Within HSE06@PBE, a thin film exposing the (001) face of HfO2 (about 8 Å thick, with W for the outermost Hf) is found to have a calculated direct gap Eg,dir of 1.556 eV.

Within LDA, the (11-20) facet of trigonal ordered Sc0.5In0.5N (space group P3m1) (3.5 Å film) is found to have a surface energy per unit area of 1.63 J m-2.